{"compound": "interstitial H in amorphous InGaZnO4 (cooled at 3 K/ps)", "system": "168-atom sample no. 7", "method": "HSE06 + transition-state theory with r²SCAN prefactors", "remark": "a learned potential made the glass; the activation energy is too high, to judge by measurements", "log10 of the defect's diffusivity in cm²/s (charge +1, at 100 °C)": -14.9, "log10 of the defect's diffusivity in cm²/s (charge +1, at 200 °C)": -12.1, "log10 of the defect's diffusivity in cm²/s (charge +1, at 300 °C)": -10.2, "log10 of the defect's diffusivity in cm²/s (charge +1, at 400 °C)": -8.9}
{"compound": "interstitial hydrogen in amorphous gallium zinc oxide (Ga:Zn = 2:1)", "system": "168-atom sample no. 6", "method": "HSE06 (relaxed in HSE06) + transition-state theory with r²SCAN prefactors", "remark": "a learned potential made the glass; the activation energy is too high, to judge by measurements; the highest saddle's energy is only estimated", "log10 of the defect's diffusivity in cm²/s (at 100 °C, Fermi level at the conduction band minimum, with trapping at charge -1)": -18.7, "log10 of the defect's diffusivity in cm²/s (at 200 °C, Fermi level at the conduction band minimum, with trapping at charge -1)": -15.0, "log10 of the defect's diffusivity in cm²/s (at 300 °C, Fermi level at the conduction band minimum, with trapping at charge -1)": -12.6, "log10 of the defect's diffusivity in cm²/s (at 400 °C, Fermi level at the conduction band minimum, with trapping at charge -1)": -10.9}
{"compound": "interstitial hydrogen in amorphous gallium zinc oxide (Ga:Zn = 1:1)", "system": "162-atom sample no. 1", "method": "HSE06 + transition-state theory with r²SCAN prefactors", "remark": "a learned potential made the glass; the activation energy is too high, to judge by measurements", "log10 of the defect's diffusivity in cm²/s (at 100 °C, Fermi level at the conduction band minimum, with trapping at charge -1)": -18.0, "log10 of the defect's diffusivity in cm²/s (at 200 °C, Fermi level at the conduction band minimum, with trapping at charge -1)": -14.3, "log10 of the defect's diffusivity in cm²/s (at 300 °C, Fermi level at the conduction band minimum, with trapping at charge -1)": -11.9, "log10 of the defect's diffusivity in cm²/s (at 400 °C, Fermi level at the conduction band minimum, with trapping at charge -1)": -10.2}
{"compound": "H interstitial in amorphous In-Ga-Zn-O (In:Ga:Zn = 2:1:2)", "system": "161-atom sample no. 4", "method": "DD-PBE0 + transition-state theory with r²SCAN prefactors", "remark": "a learned potential made the glass; the activation energy is too high, to judge by measurements; corrected for the glass's own relaxation", "log10 of the defect's diffusivity in cm²/s (charge +1, at 100 °C)": -17.7, "log10 of the defect's diffusivity in cm²/s (charge +1, at 200 °C)": -14.3, "log10 of the defect's diffusivity in cm²/s (charge +1, at 300 °C)": -12.1, "log10 of the defect's diffusivity in cm²/s (charge +1, at 400 °C)": -10.5}
{"compound": "O vacancy in amorphous Ga–Zn–O with a cation ratio Ga:Zn of 5:1", "system": "mean over samples", "method": "HSE06 + transition-state theory with r²SCAN prefactors", "remark": "a learned potential made the glass; not checked against measurements", "log10 of the defect's diffusivity in cm²/s (at 100 °C, Fermi level at the conduction band minimum, with trapping at charge 0)": -32.3, "log10 of the defect's diffusivity in cm²/s (at 200 °C, Fermi level at the conduction band minimum, with trapping at charge 0)": -25.5, "log10 of the defect's diffusivity in cm²/s (at 300 °C, Fermi level at the conduction band minimum, with trapping at charge 0)": -21.1, "log10 of the defect's diffusivity in cm²/s (at 400 °C, Fermi level at the conduction band minimum, with trapping at charge 0)": -18.0}
{"compound": "interstitial hydrogen in amorphous gallium zinc oxide (Ga:Zn = 1:5)", "system": "150-atom sample no. 2", "method": "HISS + transition-state theory with r²SCAN prefactors", "remark": "a learned potential made the glass; the activation energy is too high, to judge by measurements", "log10 of the defect's diffusivity in cm²/s (charge +1, at 100 °C)": -19.7, "log10 of the defect's diffusivity in cm²/s (charge +1, at 200 °C)": -15.8, "log10 of the defect's diffusivity in cm²/s (charge +1, at 300 °C)": -13.3, "log10 of the defect's diffusivity in cm²/s (charge +1, at 400 °C)": -11.5}
{"compound": "an O vacancy in amorphous In-Ga-Zn oxide (In:Ga:Zn = 3:1:1)", "system": "168-atom sample no. 7", "method": "HSE06 (relaxed in HSE06) + transition-state theory with r²SCAN prefactors", "remark": "a learned potential made the glass; not checked against measurements; corrected for the glass's own relaxation", "log10 of the defect's diffusivity in cm²/s (charge +2, at 100 °C)": -12.5, "log10 of the defect's diffusivity in cm²/s (charge +2, at 200 °C)": -10.2, "log10 of the defect's diffusivity in cm²/s (charge +2, at 300 °C)": -8.8, "log10 of the defect's diffusivity in cm²/s (charge +2, at 400 °C)": -7.8}
{"compound": "oxygen vacancy in amorphous indium–gallium–zinc oxide (In:Ga:Zn atomic ratio 3:2:1)", "system": "174-atom sample no. 1", "method": "r²SCAN + transition-state theory", "remark": "a learned potential made the glass; not checked against measurements", "log10 of the defect's diffusivity in cm²/s (at 100 °C, Fermi level at the conduction band minimum, with trapping at charge 0)": -16.9, "log10 of the defect's diffusivity in cm²/s (at 200 °C, Fermi level at the conduction band minimum, with trapping at charge 0)": -13.6, "log10 of the defect's diffusivity in cm²/s (at 300 °C, Fermi level at the conduction band minimum, with trapping at charge 0)": -11.5, "log10 of the defect's diffusivity in cm²/s (at 400 °C, Fermi level at the conduction band minimum, with trapping at charge 0)": -10.0}
{"compound": "an O vacancy in amorphous In-Ga oxide (In:Ga = 3:1)", "system": "mean over samples", "method": "DD-PBE0 + transition-state theory with r²SCAN prefactors", "remark": "a learned potential made the glass; not checked against measurements", "log10 of the defect's diffusivity in cm²/s (at 100 °C, Fermi level at the conduction band minimum, with trapping at charge 0)": -20.6, "log10 of the defect's diffusivity in cm²/s (at 200 °C, Fermi level at the conduction band minimum, with trapping at charge 0)": -16.5, "log10 of the defect's diffusivity in cm²/s (at 300 °C, Fermi level at the conduction band minimum, with trapping at charge 0)": -13.9, "log10 of the defect's diffusivity in cm²/s (at 400 °C, Fermi level at the conduction band minimum, with trapping at charge 0)": -12.0}
{"compound": "H interstitial in amorphous In-Ga-Zn-O (In:Ga:Zn = 2:1:3)", "system": "162-atom sample no. 2", "method": "DD-PBE0 + transition-state theory with r²SCAN prefactors", "remark": "a learned potential made the glass; the activation energy is too high, to judge by measurements", "log10 of the defect's diffusivity in cm²/s (charge +1, at 100 °C)": -16.6, "log10 of the defect's diffusivity in cm²/s (charge +1, at 200 °C)": -13.3, "log10 of the defect's diffusivity in cm²/s (charge +1, at 300 °C)": -11.2, "log10 of the defect's diffusivity in cm²/s (charge +1, at 400 °C)": -9.7}
{"compound": "interstitial hydrogen in amorphous indium gallium oxide (In:Ga = 1:1)", "system": "mean over samples", "method": "HSE06 (relaxed in HSE06) + transition-state theory with r²SCAN prefactors", "remark": "a learned potential made the glass; the activation energy is too high, to judge by measurements", "log10 of the defect's diffusivity in cm²/s (charge +1, at 100 °C)": -20.2, "log10 of the defect's diffusivity in cm²/s (charge +1, at 200 °C)": -16.1, "log10 of the defect's diffusivity in cm²/s (charge +1, at 300 °C)": -13.4, "log10 of the defect's diffusivity in cm²/s (charge +1, at 400 °C)": -11.6}
{"compound": "oxygen vacancy in amorphous indium–gallium–zinc oxide (In:Ga:Zn atomic ratio 1:3:6)", "system": "154-atom sample no. 5", "method": "HISS + transition-state theory with r²SCAN prefactors", "remark": "a learned potential made the glass; not checked against measurements", "log10 of the defect's diffusivity in cm²/s (at 100 °C, Fermi level at the conduction band minimum, with trapping at charge 0)": -34.4, "log10 of the defect's diffusivity in cm²/s (at 200 °C, Fermi level at the conduction band minimum, with trapping at charge 0)": -27.2, "log10 of the defect's diffusivity in cm²/s (at 300 °C, Fermi level at the conduction band minimum, with trapping at charge 0)": -22.4, "log10 of the defect's diffusivity in cm²/s (at 400 °C, Fermi level at the conduction band minimum, with trapping at charge 0)": -19.0}
{"compound": "oxygen vacancy (V_O) in a-In2O3", "system": "180-atom sample no. 1", "method": "r²SCAN + transition-state theory", "remark": "a learned potential made the glass; not checked against measurements; the highest saddle's energy is only estimated; corrected for the glass's own relaxation; a lower path may be missing", "log10 of the defect's diffusivity in cm²/s (charge +2, at 100 °C)": -12.4, "log10 of the defect's diffusivity in cm²/s (charge +2, at 200 °C)": -10.2, "log10 of the defect's diffusivity in cm²/s (charge +2, at 300 °C)": -8.9, "log10 of the defect's diffusivity in cm²/s (charge +2, at 400 °C)": -7.9}
{"compound": "O vacancy in amorphous In–Ga–O with a cation ratio In:Ga of 1:2", "system": "180-atom sample no. 8", "method": "DD-PBE0 + transition-state theory with r²SCAN prefactors", "remark": "a learned potential made the glass; not checked against measurements; corrected for the glass's own relaxation; a lower path may be missing", "log10 of the defect's diffusivity in cm²/s (charge +2, at 100 °C)": -28.4, "log10 of the defect's diffusivity in cm²/s (charge +2, at 200 °C)": -22.5, "log10 of the defect's diffusivity in cm²/s (charge +2, at 300 °C)": -18.6, "log10 of the defect's diffusivity in cm²/s (charge +2, at 400 °C)": -15.9}
{"compound": "oxygen vacancy in amorphous indium–gallium–zinc oxide (In:Ga:Zn atomic ratio 4:2:3)", "system": "168-atom sample no. 1", "method": "r²SCAN + transition-state theory", "remark": "a learned potential made the glass; not checked against measurements", "log10 of the defect's diffusivity in cm²/s (charge +2, at 100 °C)": -19.6, "log10 of the defect's diffusivity in cm²/s (charge +2, at 200 °C)": -15.9, "log10 of the defect's diffusivity in cm²/s (charge +2, at 300 °C)": -13.4, "log10 of the defect's diffusivity in cm²/s (charge +2, at 400 °C)": -11.7}
{"compound": "H interstitial in amorphous In-Ga-Zn-O (In:Ga:Zn = 1:1:2)", "system": "162-atom sample no. 1", "method": "HISS + transition-state theory with r²SCAN prefactors", "remark": "a learned potential made the glass; the activation energy is too high, to judge by measurements", "log10 of the defect's diffusivity in cm²/s (charge +1, at 100 °C)": -18.2, "log10 of the defect's diffusivity in cm²/s (charge +1, at 200 °C)": -14.6, "log10 of the defect's diffusivity in cm²/s (charge +1, at 300 °C)": -12.4, "log10 of the defect's diffusivity in cm²/s (charge +1, at 400 °C)": -10.8}